Simulation summary

At the r2SCAN level, orthorhombic Mg5Pt6Sc (Cmmm) shows an E_f of -0.99 eV/atom.

According to r2SCAN+rVV10 shifted to the HSE06 gap, orthorhombic BrLuS (Pmmn) has a zero-frequency electronic refractive index of 2.14, an electronic contribution to the dielectric constant of 4.58, a real part of the complex refractive index at 589 nm of 2.22, a long-wavelength birefringence of 0.113, a Δn at 589 nm of 0.146 and an Abbe's number of 20.